DFT results

r²SCAN gives a random mixed crystal of Cu2Zn0.875Mg0.125SiS4 (space group Pmn21, orthorhombic) a mean nearest-neighbour Zn–S distance of 2.35 Å and a mean nearest-neighbour Mg–S distance of 2.44 Å.
r²SCAN predicts that the (0 0 1) surface of Na2AgAs (space group Cmcm, orthorhombic) (terminated by a half layer of Na2As over Ag, from the bulk band edges) has an IP of 3.5 eV.
r²SCAN+rVV10 with HSE06 band edges gives a N-for-Se substitution in ordered CdSe0.5S0.5 (space group P-4m2, tetragonal) (in the growth that favours it most) (remark: further charges may be stable) a defect formation energy ΔHD,q (q = +2, EF = EV) of 4.02 eV, a defect formation energy ΔHD,q (q = +1, EF = EV) of 3.97 eV, a defect formation energy ΔHD,q (q = 0, EF = EV) of 3.43 eV and a defect formation energy ΔHD,q (q = -1, EF = EV) of 3.85 eV.
HSE predicts that a Mo-for-As substitution in Na3Cd2AsO6 (space group C2/m, monoclinic) (remark: further charges may be stable) has a (+/0) charge transition level above the VBM of 1.96 eV and a (+/0) charge transition level below the CBM of 1.01 eV.